Computed values

Q: What does detailed balance with unit sticking on r²SCAN+rVV10//rev-vdW-DF2 give for CH3CH(CH3)NCHCHNC(CH2)CH3 adsorbate on NiAl(100), Al-terminated (remark: the same calculation in rev-vdW-DF2 missed its lab check on binding energies)?
A: The lg(k_des/s⁻¹) at T = 200 °C is -35.9, the lg(k_des/s⁻¹) at T = 300 °C is -25.9 and the lg(k_des/s⁻¹) at T = 400 °C is -18.9.

Q: What does detailed balance with unit sticking on r²SCAN+rVV10//rev-vdW-DF2 give for the CF3CHO/Rh(100) adsorption system (remark: the same calculation in rev-vdW-DF2 missed its lab check on binding energies)?
A: The lg(k_des/s⁻¹) at T = 200 °C is -2.1, the lg(k_des/s⁻¹) at T = 300 °C is 1.4 and the lg(k_des/s⁻¹) at T = 400 °C is 3.8.

Task: estimate the detailed balance with unit sticking on r²SCAN+rVV10//rev-vdW-DF2 result for Al(CH3CH(CH2)CH3)I2 adsorbed on Al/Cu-terminated η2-CuAl(001) (axes b < c < a) (remark: the same calculation in rev-vdW-DF2 missed its lab check on binding energies).
Answer: lg(k_des/s⁻¹) at T = 200 °C -8.6, lg(k_des/s⁻¹) at T = 300 °C -3.9 and lg(k_des/s⁻¹) at T = 400 °C -0.7

Task: estimate the detailed balance with unit sticking on r²SCAN+rVV10//rev-vdW-DF2 result for adsorbed HBr on the Mo–Si-terminated t-MoSi2(110) surface (t = tetragonal) (remark: the same calculation in rev-vdW-DF2 missed its lab check on binding energies).
Answer: lg(k_des/s⁻¹) at T = 200 °C 8.3, lg(k_des/s⁻¹) at T = 300 °C 9.4 and lg(k_des/s⁻¹) at T = 400 °C 10.1

Task: estimate the detailed balance with unit sticking on RPBE//rev-vdW-DF2 result for the CH3I adsorbate on a Si/Ti-terminated (131) slab of C54-type TiSi2 (bulk axes a < b < c) (remark: the same calculation in rev-vdW-DF2 missed its lab check on binding energies).
Answer: lg(k_des/s⁻¹) at T = 200 °C 11.0, lg(k_des/s⁻¹) at T = 300 °C 11.7 and lg(k_des/s⁻¹) at T = 400 °C 12.1

Task: estimate the detailed balance with unit sticking on rev-vdW-DF2 result for CH3CHCHN(CH3)CH3 adsorbate on Ni2Al3(10-11), Al-terminated (remark: this method missed its lab check on binding energies).
Answer: lg(k_des/s⁻¹) at T = 200 °C -3.5, lg(k_des/s⁻¹) at T = 300 °C 0.5 and lg(k_des/s⁻¹) at T = 400 °C 3.3

Task: estimate the detailed balance with unit sticking on RPBE//rev-vdW-DF2 result for the CHCF/Ir(100) adsorption system (remark: the same calculation in rev-vdW-DF2 missed its lab check on binding energies).
Answer: lg(k_des/s⁻¹) at T = 200 °C -20.7, lg(k_des/s⁻¹) at T = 300 °C -14.0 and lg(k_des/s⁻¹) at T = 400 °C -9.3

Q: What does detailed balance with unit sticking on rev-vdW-DF2 give for Zn(C2H5)F adsorbed on Pt(111) (remark: this method missed its lab check on binding energies)?
A: The lg(k_des/s⁻¹) at T = 200 °C is 4.4, the lg(k_des/s⁻¹) at T = 300 °C is 6.4 and the lg(k_des/s⁻¹) at T = 400 °C is 7.7.

Task: estimate the detailed balance with unit sticking on optB88-vdW//rev-vdW-DF2 result for AlCpCl2 adsorbed on Al-terminated D023-ZrAl3(110) (remark: the same calculation in rev-vdW-DF2 missed its lab check on binding energies).
Answer: lg(k_des/s⁻¹) at T = 200 °C -6.7, lg(k_des/s⁻¹) at T = 300 °C -2.5 and lg(k_des/s⁻¹) at T = 400 °C 0.4

Q: What does detailed balance with unit sticking on r²SCAN+rVV10//rev-vdW-DF2 give for Cu(acac)2 adsorbed on Al/Cu-terminated θ-CuAl2(101) (acac: acetylacetonate) (remark: the same calculation in rev-vdW-DF2 missed its lab check on binding energies; some starts fell apart, so it may be short-lived)?
A: The lg(k_des/s⁻¹) at T = 200 °C is -29.8, the lg(k_des/s⁻¹) at T = 300 °C is -21.4 and the lg(k_des/s⁻¹) at T = 400 °C is -15.4.